r2SCAN+rVV10 gives the band of the antisymmetric C-H stretch of CH3 bonded to Si (6 modes per cell) at the reacting site after the step SiHMe3 → SiMe3* + H* on clean Ir(111) surface (computational cell 1.0 nm² in area) (remark: such values missed their lab check in r2SCAN+rVV10; the product may have lower forms) a mean harmonic wavenumber weighted by IR intensity of 3063 cm^-1, an anharmonic frequency (Morse estimate) of 2932 cm^-1 and an ω_harm (D in place of H) of 2265 cm^-1.
r²SCAN gives the Te self-interstitial in cadmium(II) telluride (defect charge of +2) (remark: such values missed their lab check, which had only other elements; metastable, as the same atoms form a lower defect) an initial-state Te 3d BE shift vs. pristine bulk (one atom, 0.0 Å from defect center) of 1.67 eV, an initial-state Te 3d BE shift vs. pristine bulk (one atom, 2.8 Å from defect center) of 1.01 eV, an initial-state Te 3d core-level binding-energy shift relative to the perfect crystal, averaged over 2 atoms 3.0 Å from the defect center of 1.08 eV, an initial-state Cd 3d BE shift vs. pristine bulk (one atom, 3.1 Å from defect center) of 0.83 eV, an initial-state Cd 3d BE shift vs. pristine bulk (one atom, 3.2 Å from defect center) of 0.97 eV and an initial-state Cd 3d BE shift vs. pristine bulk (one atom, 3.3 Å from defect center) of 0.80 eV.
r²SCAN predicts that Zn substituting for Ga next to an interstitial F atom in gallium(III) nitride (charge -1, Cs symmetry, local vibrational mode: the 4th highest of 6, mostly of atoms other than the defect's F, in a phonon gap) (remark: its lab check passed, but had no case like this) has a harmonic frequency of 521 cm^-1.
r2SCAN+rVV10 predicts that a 6-atom Re cluster on α-cristobalite SiO2(101) with 2.4 OSiMe3 and 2.4 OH per nm² (lowest form found, unreacted with the surface) (remark: this method missed its lab check; an atom lies within the surface; may include a change of the surface itself; includes the cost of raising sunken adatoms to the surface; rests on an intact structure that is metastable against reacting with the surface) has a cluster binding energy per atom vs. separated adatoms on the surface (positive = bound) of 4.00 eV and an energy to remove one atom from the cluster as an isolated adatom of 6.74 eV.
r2SCAN+rVV10//rev-vdW-DF2 predicts that the reaction NiCp(NO)(g) + HCHO(g) → Ni(s) + 5/2 C2H2(g) + CO(g) + H2(g) + NO(g) (remark: this method missed its lab check, putting depositions too far uphill) has an electronic energy change of the reaction, ΔE of 6.80 eV, a Gibbs free energy of reaction at 200 °C and 1 bar partial pressure of each gas of 3.77 eV, a Gibbs free energy of reaction at 300 °C and 1 bar partial pressure of each gas of 3.23 eV and a Gibbs free energy of reaction at 400 °C and 1 bar partial pressure of each gas of 2.68 eV.
r²SCAN gives a Zn atom (bonded to 4 O; 3.71 Å from the defect) at an O vacancy holding two H (charge 0; as two H on metals; the missing O was bonded to 4 Zn; nearest metals Zn at 1.6 Å, Zn at 2.1 Å, Zn at 2.1 Å, Zn at 2.7 Å and Zn at 3.5 Å) in amorphous Ga-Zn mixed oxide with a molar Ga-to-Zn ratio of 1:5 (remark: such values missed their lab check; a learned potential made the glass; includes a lasting rearrangement of the glass) a ⁶⁷Zn NQCC (C_Q) of 9.9 MHz and a quadrupole asymmetry parameter η of 0.59.
r2SCAN+rVV10 gives Ti_5 on a bare (110)-oriented rutile TiO₂ substrate (lowest-energy structure found, unreacted with the surface) (remark: this method missed its lab check; the intact adatom is only metastable; rests on an intact structure that is metastable against reacting with the surface; depends on the slab's thickness) a cluster binding energy per atom vs. separated adatoms on the surface (positive = bound) of -0.38 eV.
RPBE at r2SCAN's lattice gives F substituting for O next to Si substituting for Y in cubic yttrium(III) oxide (Ia3̄) (charge -2, C1 symmetry, local vibrational mode: the highest of 2 found about its light atoms, mainly a stretch of O-Si) (remark: its lab check passed, but had no case like this; the structure may be metastable in r2SCAN) a harmonic frequency of 651 cm^-1.
HISS gives Fe on Hf's site in HfSiO4 (I41/amd) (net spin 5 μB at charge -1 and 4 μB at charge -2) (remark: such barriers missed their lab check, and real ones can be far lower) a classical thermal barrier for electron capture from the 1D configuration-coordinate model, starting charge state -1 of 2.27 eV and a Marcus barrier for electron capture in charge state -1 of 2.11 eV.
ωB97M-V/SMD//B3LYP-D4 predicts that the aqueous oxidation of the Si-Sb bond of SiH2(OH)-SbH2 (a cluster model of antimony-doped silicon) by peracetic acid with HF (3 further explicit waters, etchant at 1 mol/L, its parts already together, an alternative to the lowest path found, multistep oxidation) (remark: this method missed its lab check; rough, as a constrained structure stands in for a saddle) has an activation free energy at 25 °C (largest rise from the reactants or any earlier minimum) of 84.9 kJ mol⁻¹.
r²SCAN gives Cu substituting for Ti in antiferrodistortive strontium titanium oxide (overall spin moment 2 μB when the defect charge is -1, 1 μB when it is -2) (remark: depends on the cell's size; may include a distortion of the host itself; such energies were too low in their lab check) a vertical emission energy for radiative electron capture at charge state -1 of 0.26 eV, an optical ionization energy (vertical) for electron detrapping from charge -2 of 1.91 eV, a vertical emission energy for radiative hole capture at charge state -2 of 0.39 eV and an E_abs for hole photoemission to the valence band from q = -1 (vertical) of 2.04 eV.
HSE06 + one-dimensional multiphonon theory predicts that Sc on Si's site next to interstitial C in 4H-SiC (P63mc) (on the quasi-cubic site of Si, net spin 0 μB at charge +1 and 1 μB at charge 0) (remark: from an extrapolated curve; other routes probably dominate; such values missed their lab check badly, and real capture can be far faster) has an electron capture cross-section σn at room temperature via direct multiphonon emission, defect charge q = +1 before capture of 6.8e-17 cm², an electron capture cross-section σn at 150 K via direct multiphonon emission, defect charge q = +1 before capture of 4.9e-17 cm², an electron capture cross-section σn at 450 K via direct multiphonon emission, defect charge q = +1 before capture of 1.3e-16 cm², a direct multiphonon rate coefficient for electron capture at room temperature into the defect with initial charge q = +1 of 1.3e-09 cm³/s and a local Arrhenius activation energy of the electron-capture cross-section σn at about 300 K, trap charge +1 before capture of 0.03 eV.
r2SCAN ΔSCF on HSE06 geometries gives an O atom (bonded to 2 Hf at 2.01 to 2.28 Å and 1 Zr at 2.09 Å; 3.2 Å from the defect's centre; 2.9 Å into the orthorhombic Hf0.5Zr0.5O2 from the interface) at an O vacancy (charge -2; 4.5 Å into the orthorhombic Hf0.5Zr0.5O2 from the interface) in a stack of orthorhombic Hf0.5Zr0.5O2(100) on amorphous SiO2 (remark: atoms' shifts narrowly missed their lab check; one small model of the interface; the alloy is an ordered stand-in) a defect-induced shift in the O 1s binding energy of the same atom of -0.35 eV.
PBEsol on r2SCAN geometries gives interstitial In in amorphous TaC (seeded in the largest open-volume sites and relaxed, site-averaged) (remark: not checked against measurements; a learned potential made the glass; the glass settled further at some sites) an incorporation energy with respect to bulk In of 0.72 eV.
rev-vdW-DF2 gives the reaction CH3OH* → CH3O* + H* on Ru(10-15) precovered with 1.8 PhEt per nm² (1.69 nm² cell, PhEt: ethylbenzene) (remark: this method missed its lab check on clean surfaces' barriers; the clean surface's cell may differ in width) a ΔΔE_TS (covered − clean, each vs. gas phase) of 0.31 eV.
rev-vdW-DF2//r2SCAN+rVV10 predicts that the etch reaction AlF3(s) + 2 N2H4(g) → AlF3(N2H4)2(g) of AlF₃ in its bulk form (R-3c) (remark: only r2SCAN+rVV10 has a lab check's verdict) has an overall ΔE per removed atom of 0.14 eV.
harmonic transition-state theory on RPBE//rev-vdW-DF2 gives the formation of HCOO* and H* from HCOOH* on the Rh(111) slab with EtCp preadsorbed at a surface density of 1.9 nm⁻² (slab area 1.57 × 10⁻¹⁴ cm² per cell) (remark: any barrier to entering the layer is left out) a log10 of the reactive uptake coefficient at 300 °C, excluding site blocking by the layer of -6.8.
PBEsol ΔSCF on r2SCAN geometries gives an O atom (bonded to 1 W at 2.10 Å and 2 Hf at 2.13 to 2.17 Å; 2.5 Å from the defect's centre; 2.2 Å into the monoclinic HfO2(010) from the electrode's outer plane) at an O vacancy (3.9 Å into the monoclinic HfO2(010) from the electrode's outer plane) in a stack of W(110)/m-HfO₂(010)/W(110) MIM structure with 5.6 added oxygen atoms per nm² (remark: atoms' shifts narrowly missed their lab check; one small model of the interface; includes a wider rearrangement of the stack) a defect-induced shift in the O 1s binding energy of the same atom of -0.91 eV, an initial-state contribution to the O 1s core-level shift relative to the same atom without the defect of -1.14 eV and an O 1s ΔBE, final-state part (with defect minus without, same atom) of 0.23 eV.
HSE06 + transition-state theory with r2SCAN prefactors gives interstitial O in amorphous In2O3 (mean over sites) (remark: a learned potential made the glass; not checked against measurements; it may sooner change its charge at most sites; a lower hop is often missed) a log10 of the O-O bond-switching rate per second to another O pair over the lowest barrier, charge 0, T = 100 °C of -5.2, a log10 of the O-O bond-switching rate per second to another O pair over the lowest barrier, charge 0, T = 250 °C of 0.0 and a log10 of the O-O bond-switching rate per second to another O pair over the lowest barrier, charge 0, T = 400 °C of 2.9.
transition-state theory with Eckart tunneling on ωB97M-V//ωB97X-D3(BJ) gives the gas-phase reaction GaClF₂ + HCl → GaCl₂F + HF (remark: this method missed its lab check on rates; overstated, as the saddle lies below the reactants) a decadic logarithm of the reaction rate constant in cm³ per molecule per second at 100 °C in the high-pressure limit of -9.7, a decadic logarithm of the reaction rate constant in cm³ per molecule per second at 200 °C in the high-pressure limit of -10.2, a decadic logarithm of the reaction rate constant in cm³ per molecule per second at 300 °C in the high-pressure limit of -10.7 and a decadic logarithm of the reaction rate constant in cm³ per molecule per second at 400 °C in the high-pressure limit of -10.9.
r2SCAN-D4/SMD//B3LYP-D4 predicts that aqueous acid attack by H₃O⁺ on cluster-modeled SiO₂ (Si(OSiH₃)F₂-OSiH₃) with hydrolytic Si-O bond rupture (1 additional explicit water molecule(s), etchant 1 mol/L, associative pathway) (remark: this method missed its lab check; the change with temperature is unreliable; with so few waters the barrier may be far off) has a decadic logarithm of the Eyring–Polanyi rate per bond in s⁻¹ at 80 °C with etchant at 1 mol dm⁻³ of -4.1 and a decadic logarithm of the Eyring–Polanyi rate per bond in s⁻¹ at 160 °C with etchant at 1 mol dm⁻³ of -2.6.
r²SCAN predicts that the Ni-O pair (Ni on Mo's site and interstitial O) in Mo (Im-3m) (108-site supercell) (remark: not checked against measurements; the interaction reaches far, so further shells and periodic images may matter; only an order of magnitude, with no vibrational entropy) has an equilibrium log₁₀[c_pair/(c1 c2)] in dilute solution at 100 °C (c1 and c2 for unpaired atoms, all concentrations per host atom) of 16.1 and an equilibrium log₁₀[c_pair/(c1 c2)] in dilute solution at 400 °C (c1 and c2 for unpaired atoms, all concentrations per host atom) of 9.0.
harmonic transition-state theory on RPBE//rev-vdW-DF2 predicts that the decomposition of SiBrI* into SiI* and Br* over the Mo/Si-terminated (110) facet of MoSi₂ in its tetragonal phase (remark: no saddle, as the path falls straight to the products) has a lg(k_fwd/s⁻¹) at 200 °C of 11.6, a lg(k_fwd/s⁻¹) at 300 °C of 11.7, a lg(k_fwd/s⁻¹) at 400 °C of 11.8 and a log10 of the backward rate constant in site⁻¹ s⁻¹ at 300 °C and unit coverages of 9.6.
PBEsol on r2SCAN+rVV10 geometries predicts that a shorted capacitor of tetragonal (P4mm) PbTiO3 (001) between Ru-ended RuAl(001) electrodes (16 cation planes thick, ending in TiO2 below and PbO above, CsCl-type RuAl strained to fit the film, abrupt single-domain model) (remark: not checked against measurements; the electrode is strained by up to 8.0%; an energy is sensitive to spin) has an energy difference between polarization states (up minus down) of 0.46 J m⁻².
RPBE//r2SCAN+rVV10 predicts that the removal of one surface atom as HfF4(g) on initially clean HfN(100) after adsorption of 7.4 F atoms per nm² (periodic surface cell, 0.81 nm² in area) (remark: not checked against measurements; an upper bound; r2SCAN+rVV10's magnetism here may be an artefact) has an energy of removal at the most favourable site found, using surface ligands where any are needed of 2.81 eV.
DD-PBE0 on HSE06 geometries predicts that Sn substituting for Hf next to W substituting for Hf in m-hafnium dioxide (charge +1, spin 1/2, about C1 symmetry, nucleus: O with 1 W at 2.01 Å and 2 Hf at 2.17 to 2.24 Å, 2.01 Å from the atom with the most spin) has a Fermi contact hyperfine coupling a_iso of ¹⁷O of 0.46 MHz, an A_dip(¹⁷O) (A∥ = A_iso + 2A_dip) of -6.45 MHz, a quadrupolar coupling constant χ of oxygen-17 of -3.08 MHz and a Voronoi spin population of the atom of 0.043 electrons.
LC-ωPBE-D3(BJ)/SMD//B3LYP-D4 with no outer waters and a literature proton hydration energy predicts that the ionization of [Zr(C₃H₃O₄)(OH)(H₂O)₄]²⁺ in water to H⁺ and the conjugate base [Zr(C₃H₂O₄)(OH)(H₂O)₄]⁺ (ligand, in any protonation state: malonate) (remark: the same calculation in ωB97M-V/SMD missed its lab check; the method's mean absolute error on like measurements is 4.1 log units) has a dissociation constant (pKa, 25 °C) of -3.3.
RPBE//rev-vdW-DF2 gives the reaction SiIN(C(CH3)(NCH3))(CH3)* → Me-amd* + SiI* on Sc/Si-terminated ScSi(010) (axes c < a < b) (Me-amd: N,N'-dimethylacetamidinate) (remark: the path may rise further; the barrier may be far too high, as the path may not begin at the reactant's lowest pose; only an estimate, as no saddle converged; further bonds break past the saddle) a barrier height from the adsorbed reactant to the transition state of 1.29 eV.
PBEsol ΔSCF on r2SCAN+rVV10 geometries gives an F atom (bonded to C; one of 6 alike) of intact adsorbed hexafluoroacetylacetone (enol) on bare cubic TaN(100), distorted (coverage 0.65 per nm²) (remark: not checked against measurements; the thin slab distorts; the surface is metastable, as it has a lower form; the slab is probably too thin, so it may be 0.4 eV off) a core-level F 1s binding-energy shift (relative to F bonded to C in gaseous Hhfac, a mean over 6 such atoms, after adding the adsorbate-free surface's work function) of -2.75 eV.
r2SCAN on r2SCAN+rVV10 geometries predicts that the reaction Si-H + H2 → Si-H + H2 of one molecule with one Si-H bond in hydrogenated amorphous silicon carbonitride (a-SiCN:H, 21 at.% H, Si₄₆N₃₂C₂₆H₂₈ cell) (one 1.46-Å bond, selected as giving a low product energy, whose attacked Si carries 1 H, 2 N and 1 C and whose leaving H carries 1 Si) (remark: barely checked against measurements; the glass is a bond-switching model; other bonds change too; this glass's gap and easiest reactions may be those of defects; probably about 0.2 eV too low, to judge by coupled cluster on molecules) has a transition-state energy relative to the gas-phase molecule and pristine glass of 2.44 eV and an activation energy Ea from the lowest-energy pre-reaction state at the bond of 2.49 eV.
LAK on r2SCAN geometries gives an O atom (bonded to 1 In and 2 Ga; 3.56 Å from the defect) at interstitial H (charge -1; as a hydroxyl; nearest metals Ga at 2.3 Å, Ga at 2.4 Å, In at 2.5 Å, Ga at 2.6 Å and In at 2.9 Å) in a-InGaZnO (In:Ga:Zn = 1:2:1) (remark: such values missed their lab check; a learned potential made the glass; metals trap two of the electrons, and in HSE06 such forms are almost never as stable as charge +1; includes a lasting rearrangement of the glass) a C_Q (e²qQ/h) of ¹⁷O of 5.53 MHz.
r²SCAN gives an O atom (bonded to 2 In and 1 Ga at 1.82 to 2.16 Å) in a-InGaZnO (In:Ga:Zn = 3:2:1) (defect-free, melt-quenched sample 6) (remark: such values missed their lab check; a learned potential made the glass) a C_Q (e²qQ/h) of ¹⁷O of 4.76 MHz and a quadrupole asymmetry parameter η of 0.40.